{"formula": "La3 Sb4 Y1", "sg": "Cmmm, no. 65", "xc": "TM", "near-Fermi-level density of states (DOS, window half-width ≈ 0.4 eV) [states/eV per atom]": 0.177}
{"formula": "Mo2RuCu", "sg": "P4mm", "xc": "HSE03", "near-Fermi-level density of states (DOS, window half-width ≈ 0.4 eV) [states/eV per atom]": 0.733}
{"formula": "Pd1 Rh2 Ru1", "sg": "P4/mmm, no. 123", "case": "Au dopant on a Ru site, 1 in 8", "xc": "r2SCAN", "near-Fermi-level density of states (DOS, window half-width ≈ 0.4 eV) [states/eV per atom]": 1.165}
{"formula": "Al1 Nb2 Zr1", "sg": "P4/mmm, no. 123", "xc": "r2SCAN", "near-Fermi-level density of states (DOS, window half-width ≈ 0.4 eV) [states/eV per atom]": 0.897}
{"formula": "A15 trimolybdenum silicide", "sg": "Pm3̄n, no. 223", "case": "Sr dopant on a Mo site, 1 in 24", "xc": "HSEsol", "near-Fermi-level density of states (DOS, window half-width ≈ 0.4 eV) [states/eV per atom]": 0.395}
{"formula": "Cu6 Ga6 Zr1", "sg": "C2/m, no. 12", "case": "neutral missing Ga atom (site 3 of 3), 26-atom cell", "xc": "r2SCAN", "near-Fermi-level density of states (DOS, window half-width ≈ 0.4 eV) [states/eV per atom]": 0.293}
{"formula": "Au1 Sn1 Zr6", "sg": "Pm3̄, no. 200", "case": "neutral Sn-on-Au antisite, 32-atom cell", "xc": "PBEsol", "near-Fermi-level density of states (DOS, window half-width ≈ 0.4 eV) [states/eV per atom]": 0.930}
{"formula": "Hf2 Pt9 Sb1", "sg": "P4/mmm, no. 123", "case": "Zr dopant on a Hf site, 1 in 4", "xc": "PBEsol", "near-Fermi-level density of states (DOS, window half-width ≈ 0.4 eV) [states/eV per atom]": 0.410}